formula	case	functional	result
gaseous SnH3(OSiMe3)⁺	doublet, cation of: trihydrido(trimethylsiloxo)tin	ωB97X-D3(BJ)	center–ligand internuclear distance R(Sn–H) 1.689 Å; distance between Sn and O 2.026 Å; minimum H-Sn-H angle 115 degrees; ∠(H–Sn–H)_max 117 degrees; smallest angle subtended at tin by its hydrogen and oxygen neighbours 101 degrees; maximum bond angle θ(H-Sn-O) 102 degrees
gaseous SnH2(C2H4)⁺	doublet, cation of: (ethylene)dihydridotin	ωB97X-D3(BJ)	center–ligand internuclear distance R(Sn–H) 1.697 Å; shortest center-to-ligand Sn-C distance 2.482 Å; center-to-ligand d_max(Sn–C) 2.639 Å; C2H4-Sn-H angle 99 degrees; H–Sn–H angle 120 degrees
gaseous SnH(OMe)3	name: hydridotrimethoxotin	ωB97X-D3(BJ)	center–ligand internuclear distance R(Sn–H) 1.687 Å; shortest center-to-ligand Sn-O distance 1.940 Å; center-to-ligand d_max(Sn–O) 1.953 Å; smallest angle subtended at tin by its hydrogen and oxygen neighbours 109 degrees; maximum bond angle θ(H-Sn-O) 117 degrees; minimum O-Sn-O angle 103 degrees
gaseous SnH(NH2)⁺	doublet, cation of: amidohydridotin	ωB97X-D3(BJ)	center–ligand internuclear distance R(Sn–H) 1.726 Å; distance between Sn and N 1.932 Å; angle subtended at Sn by H and N 116 degrees